DFT results

Within DFT (r2SCAN), the 237Np Mössbauer spectrum of Tl5Np2Cl12 (P1) is found to have a mean isomer shift against NpAl2 of 13 mm/s. Within DFT (r2SCAN), the Mössbauer hyperfine parameters of 237Np in triclinic BaNpO4(OH)·H2O (P-1) is found to have a mean isomer shift against NpAl2 of -78 mm/s. Within r2SCAN+rVV10, the Mössbauer hyperfine parameters of 237Np in triclinic NpO2(NO3)2·3H2O (P-1) is found to have a mean isomer shift against NpAl2 of -43 mm/s. Within r2SCAN+rVV10, the Mössbauer hyperfine parameters of 237Np in monoclinic Rb2CdNp3S8 (rubidium cadmium neptunium sulfide) (Cm) is found to have a mean isomer shift against NpAl2 of -4 mm/s. The Mössbauer hyperfine parameters of 237Np in monoclinic SrNp2S5 (strontium neptunium sulfide) (P21/c) was studied in DFT (r2SCAN), where its mean isomer shift against NpAl2 equals 0.00 mm/s. The Mössbauer hyperfine parameters of 237Np in triclinic LiNpVO6 (lithium neptunium vanadium oxide) (P-1) was studied in DFT (r2SCAN), where its mean isomer shift against NpAl2 equals -52 mm/s. The 237Np Mössbauer spectrum of Cs2AcNp2O7 (P21) was studied in DFT (r2SCAN), where its mean isomer shift against NpAl2 equals -21 mm/s. Within r2SCAN+rVV10, the Mössbauer hyperfine parameters of 237Np in monoclinic Cs2CdNp3S8 (cesium cadmium neptunium sulfide) (Cm) is found to have a mean isomer shift against NpAl2 of -4 mm/s. Within DFT (r2SCAN), the 237Np Mössbauer spectrum of LaNp2O6 (P-1) is found to have a mean isomer shift against NpAl2 of -17 mm/s. Within DFT (r2SCAN), the Mössbauer hyperfine parameters of 237Np in hexagonal NpPt3 intermetallic (P63/mmc) is found to have a mean isomer shift against NpAl2 of -21 mm/s. Within DFT (r2SCAN), the Mössbauer hyperfine parameters of 237Np in monoclinic CaNp4O12 (calcium neptunium oxide) (C2/m) is found to have a mean isomer shift against NpAl2 of -45 mm/s. The 237Np Mössbauer spectrum of Ac5Np2O12 (P1) was studied in DFT (r2SCAN), where its mean isomer shift against NpAl2 equals -24 mm/s. The 237Np Mössbauer spectrum of Cs4RbNp3O12 (I4/mmm) was studied in DFT (r2SCAN), where its mean isomer shift against NpAl2 equals -60 mm/s. Within DFT (r2SCAN), the Mössbauer hyperfine parameters of 237Np in triclinic CuMnNp2O8 (copper manganese neptunium oxide) (P-1) is found to have a mean isomer shift against NpAl2 of -43 mm/s. The Mössbauer hyperfine parameters of 237Np in monoclinic BaNp4O12 (barium neptunium oxide) (C2/m) was studied in DFT (r2SCAN), where its mean isomer shift against NpAl2 equals -45 mm/s. Within DFT (r2SCAN), the Mössbauer hyperfine parameters of 237Np in triclinic Ba2EuNpO6 (barium europium neptunium oxide) (P-1) is found to have a mean isomer shift against NpAl2 of -49 mm/s. Within DFT (r2SCAN), the Mössbauer hyperfine parameters of 237Np in orthorhombic NpIrSn intermetallic (Amm2) is found to have a mean isomer shift against NpAl2 of 2 mm/s. The Mössbauer hyperfine parameters of 237Np in triclinic K2MgNp3O12 (potassium magnesium neptunium oxide) (P-1) was studied in DFT (r2SCAN), where its mean isomer shift against NpAl2 equals -73 mm/s.